At the PET-MAD, in a cluster expansion on structures that the potential relaxed and DFT didn't level, AcPtSi (actinium platinum silicide) (I4₁md) (pair: Pt Si) shows a disordering temperature from a cluster expansion fitted to a machine-learning potential of 1730 K, a complete disordering temperature (MLIP-based cluster expansion) of 1790 K, a cluster-expansion antisite content at 1000 K based on a machine-learning force field of 0.1 % and an E_ord (MLIP-CE) of 113 meV atom⁻¹.

At the PET-MAD, in a cluster expansion on structures that the potential relaxed and DFT didn't level, NaLaS2 (I41/amd) shows a disordering temperature from a cluster expansion fitted to a machine-learning potential of 1099 K, a complete disordering temperature (MLIP-based cluster expansion) of 1118 K, a cluster-expansion antisite content at 1000 K based on a machine-learning force field of 1.3 % and an E_ord (MLIP-CE) of 65 meV atom⁻¹.